Simulation summary

Q: What does optB88-vdW give for a 2D slab of Mo$_2$ReSSe$_5$ (Cm, no. 8) (1 ML) (remark: doubtful: it includes the strain energy of another functional's geometry)?
A: The formation energy is -0.42 eV atom⁻¹.

Task: estimate the rVV10 result for a 2D slab of BrTeY (Pmmn, no. 59) (1 ML).
Answer: E$_{vac}$ − E$_{VBM}$ 5.58 eV

Task: estimate the GGA-PBEsol result for a neutral Ni antisite on the Pd site ($\mathrm{Ni_{Pd}}$) in MnNi$_4$Pd (F$\bar{4}$3m, no. 216) (supercell size: 24 atoms).
Answer: near-Fermi-level density of states (DOS, window half-width ≈ 0.4 eV) 1.506 states/eV per atom, spin polarisation near the Fermi level -26.19 %, total spin moment per cell 21.88 μB and largest local magnetic moment (spin contribution) 3.677 μB

Q: What does r2SCAN+SOC give for a (11$\bar{2}$0) slab of CN$_2$Nb$_2$W (P$\bar{6}$m2, no. 187) (7.3 Å thick)?
A: The theoretical band gap is 0.00 eV.

Q: What does HSE give for AlO$_6$Sr$_2$Zr (Fm$\bar{3}$m, no. 225)?
A: The near-Fermi-level density of states (DOS, window half-width ≈ 0.4 eV) is 0.365 states/eV per atom.

Q: What does GGA-PBEsol give for a neutral O interstitial in RbLiSiF6 (P312) (27-atom cell, from the pure elements)?
A: The ΔE$_f$ is 2.44 eV.

Task: estimate the MACE-MPA-0 (machine-learned potential) result for a neutral Li-site vacancy ($\mathrm{V_{Li}}$) in ordered K$_{0.5}$Na$_{0.5}$LiS (P4mm, no. 99) (24-atom cell, μ$_i$ = μ$_i$(pure element)).
Answer: ΔE$_f$ 2.45 eV

Task: estimate the HSE result for a (010)-oriented slab of Pd$_6$YZn$_5$ (~12 Å thick ({110} of the parent tetragonal lattice), outermost Pd replaced by Li).
Answer: near-Fermi-level density of states (DOS, window half-width ≈ 0.2 eV) 0.354 states/eV per atom

Q: What does LDA give for a (10$\bar{1}$0)-oriented slab of Ru$_5$W (approximately 8 Å in thickness, {11-20}-oriented in the parent hexagonal frame, copper in place of the outermost ruthenium)?
A: The near-Fermi-level density of states (DOS, window half-width ≈ 0.2 eV) is 0.933 states/eV per atom.

Task: estimate the SOGGA result for a (101) slab of CaCu$_4$Zn$_2$ (I4/mmm, no. 139) (7.8 Å thick).
Answer: work function φ 4.37 eV

Q: What does r²SCAN give for the (001) surface of ScTi3 (Pmmn) (20.9 Å film)?
A: The near-Fermi-level density of states (DOS, window half-width ≈ 0.2 eV) is 1.160 states/eV per atom.

Q: What does GGA-PBEsol give for a (100) slab of IrSi$_3$Y (I4mm, no. 107) (6.2 Å thick)?
A: The E$_{surf}$ is 1.45 J/m2.

Task: estimate the HSEsol result for a (010) slab of ordered In$_{0.6}$Al$_{0.4}$P$_{0.6}$Sb$_{0.4}$ (Cm, no. 8) (8.4 Å thick).
Answer: CBM depth below vacuum 3.88 eV

Q: What does GGA-PBEsol give for a Zn atom occupying a Li lattice site ($\mathrm{Zn_{Li}}$) in Al$_2$CuLiSe$_4$ (I$\bar{4}$, no. 82) (on 1 of 8 sublattice sites) (remark: doubtful)?
A: The substitution energy E$_{sub}$ is 2.57 eV.

Q: What does LDA give for Bi$_5$S$_7$SbTe$_2$ (Cm, no. 8) (remark: doubtful: it includes the strain energy of another functional's geometry)?
A: The formation energy referenced to the Cm phases of Bi$_5$SbTe$_9$ and Bi$_5$SbS$_9$ is -10.93 meV atom⁻¹.

Task: estimate the PET-OMat-S (machine-learned potential) result for AlNiRhY$_2$ (Imm2, no. 44).
Answer: mean atomic volume 19.6 Å3/atom